First-principles data

[r²SCAN+rVV10] TeSe4 (space group #9): conduction-band effective mass at 10° from the c axis = 0.73 m₀, CB effective mass me* at 10° from the a* direction = 2.9 m₀, me*[010] = 2.9 m₀
[r²SCAN+rVV10] rubidium thallium rhenium oxide (RbTlRe2O8) (space group #164): ab-plane effective electron mass = 2.4 m₀, me*[001] = 2.2 m₀
[DFT-r2SCAN] NaAg4F5 (space group I4/m): ab-plane effective electron mass = 0.49 m₀, me*[001] = 1.1 m₀
[r²SCAN+rVV10] C7H5BF2O3 (space group #14): electron effective mass along the a axis = 3.3 m₀, me*[010] = 5.0 m₀
[r²SCAN+rVV10] RhPoBr (space group #12): me*[010] = 0.30 m₀, electron mass 16° off the ab-plane normal = 0.37 m₀, electron effective mass along a direction 16° from [100] = 0.57 m₀
[r²SCAN+rVV10] ordered Ba0.8Sr0.2Br2 (space group #87): ab-plane effective electron mass = 1.0 m₀, me*[001] = 0.77 m₀
[DFT-r2SCAN] cadmium thorium molybdenum oxide (CdThMo3O12) (space group #176): ab-plane effective electron mass = 22 m₀, me*[001] = 2.1 m₀
[r²SCAN+U] barium magnesium chromium fluoride (BaMgCrF7) (space group #14): electron effective mass along a direction 2° from [100] = 12 m₀, me*[010] = 14 m₀
[DFT-r2SCAN] cesium lanthanum yttrium oxide (Cs3La2YO6) (space group #12): me*[010] = 0.46 m₀, electron effective mass along a direction 2° from [100] = 0.47 m₀, electron mass 2° off the ab-plane normal = 0.77 m₀
[DFT-r2SCAN] cesium potassium bismuth oxide (CsKBi2O4) (space group #5): me*[010] = 0.64 m₀, electron effective mass along a direction 19° from [100] = 0.72 m₀, electron mass 19° off the ab-plane normal = 2.1 m₀
[r²SCAN+U] V2O3(OH) (space group #6): me* at 21° from [101] = 0.81 m₀, me*[010] = 3.2 m₀, me* at 17° from [10−1] = 4.7 m₀
[r²SCAN+U] Sr3Ni2O5 (space group Immm): me*[010] = 0.31 m₀, me*[001] = 3.8 m₀, electron effective mass along the a axis = 13 m₀
[r²SCAN+rVV10] C7H13IO5 (space group #5): me*[010] = 7.7 m₀, electron effective mass along the a axis = 25 m₀
[DFT-r2SCAN] Cs2Zr(PO4)2 (space group #164): ab-plane effective electron mass = 0.92 m₀
[r²SCAN+rVV10] thallium indium gallium selenide (TlIn2GaSe4) (space group #23): electron effective mass along the a axis = 0.32 m₀, me*[001] = 0.46 m₀, me*[010] = 0.50 m₀
[DFT-r2SCAN] SrYCuSe3 (space group Cmcm): electron effective mass along the a axis = 0.36 m₀, me*[010] = 0.97 m₀, me*[001] = 1.1 m₀
[DFT-r2SCAN] BaZn2P2 (space group P-3m1): ab-plane effective electron mass = 0.34 m₀, me*[001] = 1.5 m₀
[r²SCAN+rVV10] rubidium mercury neptunium bromide (Rb2HgNpBr6) (space group #148): ab-plane effective electron mass = 21 m₀, me*[001] = 14 m₀
[r²SCAN+rVV10] bismuth magnesium indium bromide (BiMgInBr6) (space group #163): ab-plane effective electron mass = 0.83 m₀, me*[001] = 0.98 m₀
[r²SCAN+rVV10] thallium silver cadmium chloride (TlAg2CdCl8) (space group #10): me*[010] = 1.6 m₀
[DFT-r2SCAN] Zn2MnPN4 (space group #121): ab-plane effective electron mass = 0.33 m₀, me*[001] = 1.8 m₀
[r²SCAN+rVV10] gallium sulfide (Ga2S3) (space group #166): ab-plane effective electron mass = 0.24 m₀, me*[001] = 0.32 m₀
[r²SCAN+U] Bi2FeAlO6 (space group R3): ab-plane effective electron mass = 8.2 m₀, me*[001] = 9.7 m₀
[r²SCAN+rVV10] rubidium cerium terbium sulfide (Rb3CeTb2S6) (space group #12): me*[010] = 0.66 m₀, electron effective mass along a direction 6° from [100] = 0.67 m₀, electron mass 6° off the ab-plane normal = 0.73 m₀